CdAlSbS [No. 160]
functional: DD-RSH-CAM
computed smallest direct gap: 1.205 eV

ScSb3STe5 [Pm]
functional: r2SCAN+D3(BJ)-ATM+SOC
computed smallest direct gap: 0.561 eV

Na2Li2SSe [P4mm]
functional: AK13
computed smallest direct gap: 5.797 eV

Cu2HgGeSSe3 [Cm]
functional: CAM-B3LYP
computed smallest direct gap: 3.178 eV

KGaSnS4 [No. 82], under biaxial strain of +0.75% in the (001) plane
functional: HSE06
computed smallest direct gap: 3.486 eV
experiment: unstrained KGaSnS4 (cubic, Pa-3): band gap = 2.1 eV

tetragonal H4NI
functional: HSE06+D3
computed smallest direct gap: 4.798 eV

Ca2SSe [R3m]
functional: HSE06
computed smallest direct gap: 3.887 eV

ordered Sr0.25Ca0.75O [No. 221], under biaxial strain of +2% in the (001) plane
functional: RS-DDH
computed smallest direct gap: 5.892 eV